gaseous HfMeF3⁻, doublet, anion of: trifluoro(methyl)hafnium by ωB97X-D3(BJ) → ZPVE 1.058 eV, ω_min (harmonic) 95 cm⁻¹, highest harmonic frequency ω_max 3111 cm⁻¹
interstitial F in non-crystalline Ga-Zn oxide of metal ratio Ga:Zn = 1:5, at a site where it rests at charge -1 as a fluoride ion, with F bonded to Zn at 2.09 Å, Zn at 2.20 Å, Zn at 2.31 Å, Zn at 2.42 Å, Fermi level at the conduction band minimum, against ½F2 by DD-PBE0 (remark: a learned potential made the glass; not checked against measurements; one site in one model) → defect formation energy, q = -1 -4.15 eV
Y + Bi system (two neutral atoms in free space), lowest electronic state found, classical scattering by the repulsive part of the potential, by centre-of-mass energy by scalar-relativistic r2SCAN (remark: not checked against measurements) → σm at 100 eV 5.96 Å², σm at 300 eV 3.72 Å², σm at 1000 eV 2.09 Å², σm at 3000 eV 1.14 Å²
Y + Lu system (two neutral atoms in free space), lowest electronic state found, spin-unrestricted by scalar-relativistic MP2 (remark: unlike r2SCAN's) → twice the total spin projection (2S_z) at 1.2 Å 0.00, twice the total spin projection (2S_z) at 1.8 Å 0.00, twice the total spin projection (2S_z) at 2.2 Å 0.00